First-principles data

rev-vdW-DF2 gives the AbBcA BaCcB → AbBcA CbAaC sliding pathway of bilayer α-In2Se3 with its four-coordinate sides on the outside (compressive normal stress of 1 GPa across the layers, letters run bottom to top, capital letters denote anions) (remark: not checked against measurements; a layer's own planes slip at some shifts, so it may keep its form only by symmetry; sensitive to the choice of valence shells; a change to the β form may be easier than sliding) a sliding energy barrier of 36.22 meV per unit cell and a sliding energy barrier per unit area of 2.541 meV/Å^2.